HSE predicts that Cs₂S₆TiU₂ in C2/m has a calculated minimum direct band gap of 0.62 eV.
r²SCAN+rVV10 predicts that Pnma LaScO3(001) on Pm-3m SrZrO3(110) has an interface dipole of -0.45 eV.